ZnGa2GeN4 in Pmn21; DFT-r2SCAN; electronic part of the relative permittivity at the r²SCAN level 5.46